DFT results

crystal & space group & method & remark & formation energy [eV/atom] \\
\hline
MoReS4 & No. 51 & r2SCAN & doubtful: it includes the strain energy of another functional's geometry & -0.68 \\